Simulation summary

1. reconstructed F-terminated a-Al2O3 surface, one impact of a neutral 50 eV Ar atom, 0° incidence, targeted 0.1 Å from the highest atom, which is F, passing 0.07 Å from F 1.3 Å over the top and 0.98 Å from Al level with the top, 0 K slab, z positive into the surface from the host's highest atom: r2SCAN molecular dynamics (remark: one trajectory, not a mean; a learned potential made the glass) E_kin,slab(t = 0.8 fs) 0.00 eV, E_kin,slab(t = 5 fs) 0.00 eV, E_kin,slab(t = 9.2 fs) 0.05 eV, E_kin,slab(t = 14.3 fs) 4.05 eV, E_kin,slab(t = 16.2 fs) 9.73 eV, E_kin,slab(t = 22.5 fs) 37.17 eV
2. bixbyite indium oxide, N substitutional on O complexed with an In vacancy defect, charge 0, spin 1, on the In site with 6 O at a mean 2.19 Å, about C1 symmetry, nucleus: In with 5 O at 2.09 to 2.18 Å, 3.47 Å from the atom with the most spin: r2SCAN on HSE06 geometries quadrupolar coupling constant C_Q of ¹¹⁵In 307 MHz, spin density integrated over the atom's Voronoi cell 0.010 electrons